| Formula | Symmetry | Case | Theory | Result |
|---|---|---|---|---|
| double perovskite CuSr$_2$TeO$_6$ | - | - | r²SCAN+rVV10 | bulk modulus 139 GPa |
| Al$_2$YLaO$_6$ | I$\bar{4}$2m | - | PBE0 | computed smallest direct gap 5.946 eV |
| Mo4InSe8 | F-43m | +3% uniaxial strain along [110] | GGA-PBEsol | density 6.879 g/cm³; mean distance to the nearest neighbour 2.495 Å; shortest distance from In to its first shell of neighbours 2.539 Å; longest distance from In to its first shell of neighbours 2.544 Å |
| ZrBa$_2$S$_4$ | I4/mmm | -0.5% biaxial strain in the (001) plane | PET-OMAD-S (machine-learned potential) | lowest optical phonon at the zone centre (negative if imaginary) 54.30 cm⁻¹ |
| PtHfS$_4$ | P2/m | - | rev-vdW-DF2 | electron effective mass 0.43 m_e |
| Al$_3$PAsSb | P3m1 | - | MACE-MPA-0 (machine-learned potential) | formation energy -0.37 eV/atom |
| TiZrBa$_2$O$_6$ | Pmm2 | - | GGA-PBE | volume 14.3 Å³/atom |
| VTaSe$_5$ | C2/m | - | GGA-PBEsol | volume 35.9 Å³/atom |
| Pb$_3$NiEu$_5$ | P6$_3$/mcm | - | PBE+U | magnetic moment 3.94 μB/atom |
| Al$_2$RuWTi | I4mm | +2% uniaxial strain along [100] | r2SCAN meta-GGA | lattice constant c 15.13 Å; density 8.664 g/cm³; mean distance to the nearest neighbour 2.638 Å; shortest distance from W to its first shell of neighbours 2.673 Å; longest distance from W to its first shell of neighbours 3.189 Å; mean transverse strain -0.773 % |
| Ag2NiSn | Pm | - | r2SCAN meta-GGA | density of states within about 0.2 eV of the Fermi level 0.372 states/eV per atom |
| AlGa$_2$InO$_6$ | R3 | - | GW (G₀W₀@PBE) | computed band gap 4.01 eV |
| GeSi$_2$N$_4$ | P2$_1$/m | -1.6% biaxial strain in the (001) plane | GGA-PBE | electron effective mass 0.44 m_e |
| RuCoNa$_2$O$_4$ | C2/m | - | GGA-PBE | volume 10.8 Å³/atom |
| NbNO | I4$_1$md | +2% uniaxial strain along [110], other dimensions held | PET-OMat-S (machine-learned potential) | energy relative to the unstrained cell 5.024 meV/atom; uniaxial stress, positive in tension 5.902 GPa |
| GeSi$_2$O$_6$ | C2 | +1.5% biaxial strain in the (100) plane | GGA-PBE | lattice constant a 8.738 Å; lattice constant b 5.075 Å; lattice constant c 5.670 Å; density 2.969 g/cm³; mean distance to the nearest neighbour 1.657 Å; shortest distance from O to its first shell of neighbours 1.639 Å |
| CoNiSi4 | R-3m | +1.5% uniaxial strain along [0001] | MACE-MPA-0 (machine-learned potential) | energy relative to the unstrained cell 2.062 meV/atom; uniaxial stress, positive in tension 3.275 GPa |
| ZnCd$_4$Te$_5$ | Cm | -0.5% biaxial strain in the (001) plane | GGA-PBEsol | hole mass (harmonic mean over directions) 0.150 m_e; energy relative to the unstrained cell 0.346 meV/atom; mean in-plane stress, positive in tension -0.287 GPa |
| Ge$_2$SiN$_4$ | Cc | -1.5% biaxial strain in the (001) plane | GGA-PBEsol | electron effective mass 0.31 m_e |
| NiTi$_2$HfSi$_4$ | Pm | +1.5% biaxial strain in the (100) plane, other dimensions held | r2SCAN meta-GGA | density of states within about 0.2 eV of the Fermi level 0.550 states/eV per atom; mean in-plane stress, positive in tension 4.272 GPa |
| Al$_2$SrSi$_2$ | P$\bar{3}$m1 | at 1.5 GPa | LAK | volume 22.3 Å³/atom |
| NbAsBr | P3m1 | - | rev-vdW-DF2 | density of states within about 0.2 eV of the Fermi level 0.790 states/eV per atom; mean Fermi velocity 3.236 10⁵ m/s |
| orthorhombic FeSe | Cmme | - | rVV10 | longest distance from Fe to its first shell of neighbours 2.645 Å |
| V2Mo2Ge3Si5 | Amm2 | - | MACE-MPA-0 (machine-learned potential) | formation energy -0.34 eV/atom |